Simulation summary

With r²SCAN, we obtain for a (21-31) slab of Ni<sub>2</sub>Co<sub>3</sub>Y (P6/mmm, hexagonal) a surface energy of 2.09 J/m².
Calculations on a (111) slab of OsHfSb (F-43m, cubic) with r²SCAN yield a surface energy of 1.46 J/m².